{"compound": "CaMg2ZnN", "space_group": "#123", "method": "HSE06", "remark": "doubtful: the cell and its end members may not have kept one structure", "mixing energy relative to Ca3ZnN and Mg3ZnN in the Pm-3m structure [meV atom⁻¹]": 36.04}